DFT results

[r2SCAN + spin-orbit coupling] Na2Cr2VSe6 (C2/m): anisotropy constant K = 0.10 MJ/m³, magnetic anisotropy ΔE = 0.051 meV per magnetic atom
[r2SCAN + spin-orbit coupling] Ti2TaCo intermetallic (P4/mmm, tetragonal): anisotropy constant K = 0.82 MJ/m³, magnetic anisotropy ΔE = 0.32 meV per magnetic atom